Calculated properties

Compound; Symmetry; System; Functional; Remark; Result
m-ZrO2(001)/a-SiO2 heterostructure; -; "Zr atom (bonded to 5 O at 1.88 to 2.22 Å; 1.3 Å into the monoclinic ZrO2 from the interface) in a stack"; HSE06 ΔSCF; "atoms' shifts narrowly missed their lab check; one small model of the interface"; core-level Zr 3d binding-energy shift (relative to the mean line inside the monoclinic ZrO2) -0.11 eV
orthorhombic-phase (100) Hf0.5Zr0.5O2 on top of a-SiO2; -; "Zr atom (bonded to 7 O at 2.03 to 2.26 Å; 5.4 Å from the defect's centre; 6.3 Å into the orthorhombic Hf0.5Zr0.5O2 from the interface) at interstitial H (charge +1; 2.2 Å into the orthorhombic Hf0.5Zr0.5O2 from the interface) in a stack"; r2SCAN ΔSCF on HSE06 geometries; "atoms' shifts narrowly missed their lab check; one small model of the interface; the alloy is an ordered stand-in"; core-level Zr 3d binding-energy shift (relative to the mean line inside the orthorhombic Hf0.5Zr0.5O2 without the defect) 0.14 eV
MIM structure with a monoclinic ZrO2(010) dielectric, TiN(001) electrodes and 5.5 × 10¹⁴ cm⁻² of excess O; -; "Zr atom (bonded to 7 O at 2.09 to 2.39 Å; 2.3 Å from the defect's centre; 3.1 Å into the monoclinic ZrO2(010) from the electrode's outer plane) at an O vacancy (2.0 Å into the monoclinic ZrO2(010) from the electrode's outer plane) in a stack"; PBEsol ΔSCF on r2SCAN geometries; "atoms' shifts narrowly missed their lab check; one small model of the interface; includes a wider rearrangement of the stack; atoms move off their sites; the defect has rebonded away from its first site; a final state screened by an electron from the metal, up to 1 eV under the poorly screened one; the shift's zero is unsure by a few tenths of an eV"; "core-level Zr 3d binding-energy shift (relative to the mean line 3 to 5.5 Å from the metal in the monoclinic ZrO2(010) without the defect) 0.12 eV; initial-state part of the Zr 3d shift (relative to the mean line 3 to 5.5 Å from the metal in the monoclinic ZrO2(010) without the defect) 0.34 eV; final-state (screening) part of the Zr 3d shift (relative to the mean line 3 to 5.5 Å from the metal in the monoclinic ZrO2(010) without the defect) -0.22 eV"
monoclinic zirconium(IV) oxide; -; hydrogen in an interstitial position, charge +1, atom: Zr with 7 O at 2.04 to 2.25 Å, 2.7 Å from the defect; PBEsol ΔSCF on r2SCAN geometries; such values missed their lab check, which had only other elements; core-level Zr 3d binding-energy shift (relative to the perfect crystal) 0.34 eV
α-quartz SiO2; P3221; Zr on Si's site next to a vacancy of O, charge 0, atom: Zr with 3 O at 1.92 to 1.94 Å, part of the defect; HSE06 ΔSCF on r2SCAN geometries; such values missed their lab check, which had only other elements; core-level Zr 3d binding-energy shift (relative to Zr on Si's site at charge 0) -0.24 eV
ordered Hf0.5Zr0.5O2; Pc; pair made of an aluminum dopant on a hafnium site and hydrogen in an interstitial position, polar orthorhombic phase, Hf and Zr in alternate (001) planes, charge -2, atom: Zr with 1 H at 1.97 Å and 7 O at 2.04 to 2.39 Å, 2.0 Å from the defect; PBEsol ΔSCF on r2SCAN geometries; such values missed their lab check, which had only other elements; core-level Zr 3d binding-energy shift (relative to the perfect crystal) -0.59 eV
baddeleyite-type hafnium(IV) oxide; -; pair made of a carbon dopant on an oxygen site and a zirconium dopant on a hafnium site, charge -2, on the O site with 4 Hf at 2.14 to 2.25 Å, atom: Zr with 6 O at 2.09 to 2.29 Å and 1 C at 2.10 Å, part of the defect; PBEsol ΔSCF on r2SCAN geometries; such values missed their lab check, which had only other elements; core-level Zr 3d binding-energy shift (relative to Zr on Hf's site at charge 0) -1.59 eV
a-ZrO2 on a-Al2O3; -; "Zr atom (bonded to 7 O at 2.06 to 2.45 Å; 2.1 Å from the defect's centre; 0.5 Å into the amorphous ZrO2 from the interface) at an O vacancy (charge +2; 0.6 Å into the amorphous ZrO2 from the interface) in a stack"; r2SCAN ΔSCF on HSE06 geometries; "atoms' shifts narrowly missed their lab check; one small model of the interface; includes a wider rearrangement of the stack"; core-level Zr 3d binding-energy shift (relative to the same atom without the defect) 0.81 eV